DFT results

wurtzite GaN, V_{Ga}-H_{i} associate, charge 0, spin 1, about Cs symmetry, nucleus: Ga with 4 N at 1.93 to 1.95 Å, 1.93 Å from the atom with the most spin, mean of 2 alike, the lower in isotropic coupling's size of 2 such by PBEsol on HSE06 geometries -> e²qQ/h for ⁶⁹Ga 10.2 MHz, Voronoi spin population of the atom -0.002 electrons